Calculated properties

Ga4Al2N3AsP2 in R3
functional: r2SCAN+rVV10
N(E) within ~0.4 eV of E_F: 0.068 states/eV per atom

ordered TiTa0.5Nb0.5Co6 in P4/mmm, #123, -1.6% uniaxial strain along [100]
functional: r²SCAN
N(E) within ~0.4 eV of E_F: 0.997 states/eV per atom
strain energy: 2.291 meV atom⁻¹
uniaxial tensile stress (negative in compression): -3.900 GPa

In6NSb2PAs2 in Cm
functional: TM
N(E) within ~0.4 eV of E_F: 0.139 states/eV per atom

Al2 Co3 Si1 in P4/mmm, #123, spins alternating (100) planes
functional: GGA-PBEsol
N(E) within ~0.4 eV of E_F: 0.600 states/eV per atom
maximum atom-resolved spin moment: 0.000 μ_B
ΔE vs. the FM-initialized calculation: 10.40 meV per Co atom

Ga1 Mn2 Zn5 in Pbam, #55
functional: GGA-PBEsol
N(E) within ~0.4 eV of E_F: 0.462 states/eV per atom
near-E_F spin polarization: -9.10 %
shear modulus (VRH average): 62.33 GPa
Young's modulus (Voigt–Reuss–Hill average): 157.7 GPa
maximum atom-resolved spin moment: 2.716 μ_B
isotropic Poisson ratio (VRH): 0.265

ordered Hf2PdAs0.75P0.25 in Cm, #8
functional: r2SCAN+rVV10
N(E) within ~0.4 eV of E_F: 0.529 states/eV per atom

Hf2 Nb1 O8 Ti1 in Cm, #8, +2.4% uniaxial strain along [001], other dimensions held
functional: r²SCAN
remark: doubtful: the average over energy may be far from the value at the Fermi level itself, and can even change the other way
N(E) within ~0.4 eV of E_F: 0.536 states/eV per atom

As2 Sn2 Te5 in P-3m1, #164, P-3m1 order with 14% unlike pairs
functional: rev-vdW-DF2
N(E) within ~0.4 eV of E_F: 0.277 states/eV per atom
energy relative to the P-3m1 ordering with 29% unlike pairs: 8.770 meV atom⁻¹

Pt2Ni9Ge in I4/mmm, I4/mmm order with 67% unlike pairs
functional: GGA-PBEsol
N(E) within ~0.4 eV of E_F: 1.421 states/eV per atom
near-E_F spin polarization: -31.32 %
shear modulus (VRH average): 91.38 GPa
Young's modulus (Voigt–Reuss–Hill average): 242.2 GPa
maximum zone-centre vibrational frequency of the computational cell: 294.0 cm-1
maximum atom-resolved spin moment: 0.487 μ_B

NbMoSi in Pnma
functional: GGA-PBEsol
N(E) within ~0.4 eV of E_F: 0.681 states/eV per atom

Ir1 Pt12 Rh2 in I4/m, #87, at 5 GPa
functional: AM05
N(E) within ~0.4 eV of E_F: 1.516 states/eV per atom

Ru1 Si1 Ti1 in Pnma, #62, -3% biaxial strain in the (001) plane
functional: r²SCAN
N(E) within ~0.4 eV of E_F: 0.447 states/eV per atom
strain energy: 14.38 meV atom⁻¹
mean in-plane stress σ_∥ (positive = tensile): -6.177 GPa